Calculated properties

Crystal, Symmetry, Method, Magnetic moment per atom [μ_B/atom]
Cu₃VO₄, #121, r2SCAN, 0.00
Te₂S₅, #19, r2SCAN+rVV10, 0.00